Compound & System & Functional & Remark & Mean Cl-Si ICOHP for added Cl bonded to 1 Si [eV] & avg. Cl-Si bond order from ICOBI, added Cl on 1 Si \\
\hline
reorganized amorphous SiO₂ surface with OH termination after HCl adsorption to a coverage of 2.8 nm⁻² & 1.45 nm² cell & r2SCAN+rVV10 & a rebuilt layer, which a real surface needn't reach; from a provisional projection; one patch of a glass that a learned potential made & -8.10 & 0.89 \\
initially clean β-Si₃N₄(10-10) with 1.5 Cl/nm² adsorbed & 1.32 nm² cell & r2SCAN+rVV10 & a rebuilt layer, which a real surface needn't reach; from a provisional projection & -7.94 & 0.90 \\
Cl/NiSi(010) (coverage 10.6 atoms nm⁻², clean starting surface, Pnma cell with b shortest) & 1.13 nm² cell & r2SCAN+rVV10 & a rebuilt layer, which a real surface needn't reach; from a provisional projection; the starting surface has a lower form & -6.89 & 0.84 \\
Si0.5Ge0.5(100), with OH on each dimer's Si and H on its Ge, on alternate sides of the row, after replacing 3.3 OH per nm² by Cl & 1.23 nm² cell & r2SCAN+rVV10 & from a provisional projection; one random arrangement of the alloy & -7.04 & 0.89 \\
(2×1)-reconstructed Si(100) carrying one H on every dimer atom and 5.1 adsorbed HCl/nm² & 1.18 nm² cell & r2SCAN+rVV10 & a rebuilt layer, which a real surface needn't reach; from a provisional projection & -7.28 & 0.89 \\
4H-SiC(0001), with one H on each top Si atom, after adsorbing 4.1 HCl per nm² & 0.98 nm² cell & r2SCAN+rVV10 & a rebuilt layer, which a real surface needn't reach; from a provisional projection; on the hexagonally stacked one of this polytype's two terraces & -7.38 & 0.87 \\